Calculated properties

Crystal & Space group & System & Method & Result \\
\hline
Ga$_5$In$_3$O$_{12}$ & Cm, no. 8 & - & DFT (r2SCAN) & formation energy -1.98 eV per atom \\
NScTh$_3$ & Pm$\bar{3}$m, no. 221 & (111) face & DFT (r2SCAN) & vacuum work function 3.53 eV \\
MoNb$_3$ & Pm$\bar{3}$n, no. 223 & (111) face & DFT (r2SCAN) & vacuum work function 3.73 eV \\
HgCd4Te5 & I-4 & (120) surface & DFT (r2SCAN) & ionisation energy 5.42 eV \\